Calculated properties

HISS predicts that aluminum vacancy near the Al2O3/Al0.25Ga0.75N(0001) interface (6.0 Å into the Al0.25Ga0.75N from interface 1 (Ga-face (0001) Al0.25Ga0.75N against Al2O3), site bonded to 4 N) (remark: one site in one model; the defect moves or rebonds away from this site; the same calculation in HSE06 missed its lab check) has a U_eff = E(q+1) + E(q−1) − 2E(q) at q = +3 of 0.84 eV.
r2SCAN+rVV10 gives the etch step (*O)3Si(OH) + HCl(g) → (*O)3SiCl + H2O(g) (HCl replacing OH) on amorphous SiO2 bearing 2.1 trimethylsiloxy groups and 2.1 OH groups per nm² (scission of the 1.62 Å bond at the Si with starting Si-O bonds of 1.60, 1.61, 1.62 and 1.65 Å, in-plane cell area 1.45 nm²) (remark: one patch of a glass that a learned potential made; one site of one small amorphous model) a product Si-Cl bond length (new bond) of 2.03 Å.
r2SCAN+rVV10//rev-vdW-DF2 predicts that the reaction H2O2* → 2 OH* on Ir(111) precovered with 1.9 (MeCp) per nm² (A = 1.61 nm²) (remark: the same calculation in rev-vdW-DF2 missed its lab check on clean surfaces' barriers; any barrier to entering the layer is left out; no saddle was found on the path) has an energy of the highest point on the proposed path relative to the gas-phase reactant of -0.84 eV.
optB86b-vdW on r2SCAN geometries gives Os diffusion via vacancies in cubic hafnium nitride (HfN) (Fm-3m, cubic) (substitutional on the Hf site, paired with V_Hf) (remark: not checked against measurements) a solute–vacancy binding energy (positive = attractive) of 0.30 eV.
PBE0-D3(BJ)//ωB97X-D3(BJ) predicts that the gas-phase dissociation LaCp2H → LaCpH + Cp (remark: not checked against measurements) has a bond dissociation energy (BDE) at 0 K of 4.22 eV.
DD-PBE0 gives an O vacancy in amorphous In-Ga-Zn oxide (In:Ga:Zn = 10:1:1) (177-atom sample no. 1) (remark: a learned potential made the glass; not checked against measurements; a lower path may be missing) a long-range diffusion barrier relative to the most stable site, q = +2 of 1.77 eV.
ωB97X-D3(BJ) predicts that the product complex of the gas-phase ligand exchange Ir(hfac)(CO)2 + BH3 → IrH(CO)2 + BH2OC(CF3)(CHC(CF3)(O)) (singlet; hfac: hexafluoroacetylacetonate) has an entropy minus the summed entropies of the isolated reactants, all at 1 bar and 298 K of -177.0 J/(mol K) and a Hirshfeld fragment charge (first reactant) of 0.14 e.
PBEsol ΔSCF on r2SCAN+rVV10 geometries gives an O atom (bonded to C and Si) of intact adsorbed Si(nPr)(OMe)3 on Ru(0001)-(2×2) with 0.25 ML of O in hcp sites (adsorbed at an areal density of 0.57/nm²) (remark: not checked against measurements) a core-level O 1s binding-energy shift (relative to O bonded to C and Si in gaseous Si(nPr)(OMe)3, after adding the adsorbate-free surface's work function) of 0.13 eV.